First-principles data

Calculations on Au substituting for Zr in reidite (ZrSiO4) (space group I41/a) (1 in 8) with MACE-MPA-0 (machine-learned potential) yield a substitution energy E_sub of 13.03 eV.